DFT results

N12 gives K2V2HF3Cl4 (Fmmm) (remark: doubtful: it includes the strain energy of another functional's geometry) an energy of mixing from KVF2Cl2 and KVH2Cl2 in the P4/mmm structure of -1.298 meV/atom.